According to DFT-PBEsol, LiY6Ni2 (Immm) has a total magnetic moment per atom of 0.0 μB per atom.
According to DFT-HSE06, GdV2O4 (I4_1/amd) has a total magnetic moment per atom of 0.0 μB per atom.
At the r2SCAN+rVV10 level, ordered MgTe0.75Se0.25 (P-4m2) shows a hydrostatic piezoelectric coefficient dh of 0.0 pC/N, a maximum shear-mode piezoelectric charge coefficient of 9.1 pC/N and a maximum thickness-shear electromechanical coupling coefficient k² of 2.4 %.
At the DFT-r2SCAN level, Zn2Sc2O5 (R3m) shows a shear modulus of 56 GPa and a Young's modulus of elasticity of 150 GPa.